Calculated properties

At the r²SCAN level, Ca4Ni3(CN)2C (#12) shows an unscreened intraband plasma energy of 1.71 eV, a lowest principal unscreened plasma frequency of 1.02 eV, an energy of the lowest-lying plasmon of 14.07 eV, a solar absorptivity of the opaque material of 58 %, a visible light transmission (VLT) through a 10 nm film of 52 % and a hyperbolic bandwidth of 0.40 eV.

According to r²SCAN, CaAu4Ge2 (C2/m) has an interband ε_2 at 0.5 eV of 23, an interband ε_2 at 0.75 eV of 30, an interband ε_2 at 1 eV of 34, an interband ε_2 at 1.25 eV of 33, an interband ε_2 at 1.5 eV of 32 and an interband ε_2 at 2 eV of 25.

At the r²SCAN level, Na3Bi2SbS6 (#12) shows a VB1–VB2 splitting of 0.37 eV.

According to r²SCAN+rVV10, K2Y2ZrS6 (#12) has a VB1–VB2 splitting of 0.00 eV.

At the r²SCAN level, CaRhSi2 (Cmcm) (remark: elastically unstable) shows a mass density of 4.55 g/cc.

According to r²SCAN, CaNiAsN (#129) has a (ρλ)_max (worst transport axis) of 411 ×10⁻¹⁶ Ω m².

According to r²SCAN+U shifted to the HSE06 gap, K3V2MoO8 (#164) has a computed excess of the optical onset over the energy gap of 0.25 eV, a threshold energy for direct absorption of 10 per micrometer of 2.52 eV, a coefficient of direct absorption for 589 nm light of 0.00 per μm and an ideal PCE at 0.5 μm absorber thickness (direct transitions only) of 13.0 %.

At the r²SCAN level, ScCu8Au3 (#156) shows a (ρλ)_max (worst transport axis) of 17.3 ×10⁻¹⁶ Ω m².